Within r2SCAN, SrSnN2 (R-3m) is found to have a calculated E_g (direct) of 1.50 eV.
ordered BiBr1.5Cl1.5 (#149) was studied in HSE06, where its calculated E_g (direct) equals 3.52 eV.
Within r2SCAN, Lu3GaO6 (#148) is found to have a calculated E_g (direct) of 4.56 eV.
Within HSE06, Rb2CuPdCl5 (#123) is found to have a calculated E_g (direct) of 2.34 eV, a mass per unit volume of 3.50 g cm⁻³ and a formation energy ΔE_cp relative to the most competing phases of 31 meV atom⁻¹.
ordered In0.25Al0.75As (#121) was studied in HSE06, where its calculated E_g (direct) equals 2.17 eV.
LiPSe2 (#7) was studied in HSE06, where its calculated E_g (direct) equals 1.26 eV.
Within HSE06, Cs2HF (#123) is found to have a calculated E_g (direct) of 4.67 eV.
Within HSE06, ordered Cs1.5Na1.5Bi (#166) is found to have a calculated E_g (direct) of 0.77 eV.
Within HSE06, Sn(BF4)F (#2) is found to have a calculated E_g (direct) of 6.10 eV.
CaCl2 (#122) was studied in HSE06, where its calculated E_g (direct) equals 6.48 eV and its mass per unit volume equals 1.61 g cm⁻³. As measured, CaCl2 (Pnnm) has a band gap of 10.5 eV (single crystal, XPS and quantum yield). As measured, CaCl2 (orthorhombic, Pnnm) has a density of 2.22 g/cm³.
Within HSE06, AgPbSF (#129) is found to have a calculated E_g (direct) of 2.64 eV.
Within HSE06, NaLi2Br3 (Cmc21) is found to have a calculated E_g (direct) of 5.66 eV.
HfS2 (#227) was studied in HSE06, where its calculated E_g (direct) equals 1.43 eV.
Within r2SCAN+rVV10, Na2PtBr6 (P21/c) is found to have a calculated E_g (direct) of 1.84 eV.
PtS (P42/mmc) was studied in HSE06, where its calculated E_g (direct) equals 1.78 eV. Experiment gives it a band gap of 0.64 eV (thermal gap).
GeCl2 (#15) was studied in HSE06, where its calculated E_g (direct) equals 2.91 eV.